Within PBEsol on rescaled r²SCAN geometries, a freestanding 2.08 nm (0001) film of Pt₂Al₃ in P3̄m1 (20 atomic layers, both faces Al-terminated and cut 0.97 Å above the next Pt layer, 300 K, current along [11-20]) (remark: not checked against measurements) is found to have a ballistic Landauer conductance per width of 12.7 G₀/nm, a ballistic conductance per unit cross-sectional area of 0.474 ×10¹⁵ S/m², a ratio of ballistic conductance per cross-sectional area to that of the bulk of 0.977 and a ratio of electrical conductivity to that of the bulk for a common constant relaxation time of 0.930.
Within PBEsol + non-self-consistent spin-orbit coupling on rescaled r²SCAN geometries, a freestanding 0.87 nm (0001) film of TaSi₂ (tantalum disilicide) in P6₂22 (4 atomic layers, 300 K, current along [10-10]) (remark: not checked against measurements) is found to have a width-normalised ballistic conductance for a chemical potential shift of -0.2 eV of 5.96 G₀/nm, a width-normalised ballistic conductance for a chemical potential shift of -0.1 eV of 6.01 G₀/nm, a width-normalised ballistic conductance for a chemical potential shift of +0.1 eV of 5.97 G₀/nm and a width-normalised ballistic conductance for a chemical potential shift of +0.2 eV of 5.84 G₀/nm.
A freestanding 0.88 nm (110) film of Os₂Al₃ in I4/mmm (4 atomic layers, 300 K, current along [1-1-1]) was studied in PBEsol on rescaled r²SCAN geometries (remark: not checked against measurements), where its width-normalised ballistic conductance for a chemical potential shift of -0.2 eV equals 6.19 G₀/nm, its width-normalised ballistic conductance for a chemical potential shift of -0.1 eV equals 6.63 G₀/nm, its width-normalised ballistic conductance for a chemical potential shift of +0.1 eV equals 5.17 G₀/nm and its width-normalised ballistic conductance for a chemical potential shift of +0.2 eV equals 4.19 G₀/nm.
A free-standing 1.27 nm thick (110) film of Al3Zr in I4/mmm (D023 structure, 9 atomic layers, both faces Al-terminated, 300 K, current along [1-10]) was studied in PBEsol + non-self-consistent spin-orbit coupling on rescaled r²SCAN geometries (remark: not checked against measurements), where its width-normalised ballistic conductance for a chemical potential shift of -0.2 eV equals 4.79 G₀/nm, its width-normalised ballistic conductance for a chemical potential shift of -0.1 eV equals 4.34 G₀/nm, its width-normalised ballistic conductance for a chemical potential shift of +0.1 eV equals 4.26 G₀/nm and its width-normalised ballistic conductance for a chemical potential shift of +0.2 eV equals 4.49 G₀/nm.
Within PBEsol + non-self-consistent spin-orbit coupling on rescaled r²SCAN geometries, a free-standing 3.06 nm thick (11-20) film of WC in P-6m2 (21 atomic layers, 300 K, current along [1-100]) (remark: not checked against measurements; functionals differ widely on its moments) is found to have a ballistic Landauer conductance per width of 10.6 G₀/nm, a ballistic conductance per unit cross-sectional area of 0.270 ×10¹⁵ S/m², a ratio of ballistic conductance per cross-sectional area to that of the bulk of 0.908 and a ratio of electrical conductivity to that of the bulk for a common constant relaxation time of 0.705.